compound	symmetry	system	functional	remark	apparent carrier density from the size of the mean Hall coefficient at 295 K [×10²² cm⁻³]	Hall mobility at 295 K per nm of mean free path [cm²/(V s)]
theta-Ni2Si	P63/mmc	r2SCAN structure	r2SCAN + Boltzmann transport with a constant mean free path	this method missed its lab check; the lattice has imaginary phonons at 295 K in one or more functionals	8.98	0.857
MoNi3	Pmmn	r2SCAN structure, axes a < c < b	r2SCAN + spin-orbit coupling + Boltzmann transport with a constant mean free path	the same calculation in r2SCAN missed its lab check; so anisotropic that a polycrystal's value can lie far from the mean	9.45	0.627
titanium tin carbide MAX phase	-	structure optimized with r2SCAN	r2SCAN + Boltzmann transport with a constant mean free path	this method missed its lab check; so anisotropic that a polycrystal's value can lie far from the mean	4.14	1.15
full-Heusler ScNi2In	-	structure optimized with r2SCAN	r2SCAN + spin-orbit coupling + Boltzmann transport with a constant mean free path	the same calculation in r2SCAN missed its lab check	6.14	1.10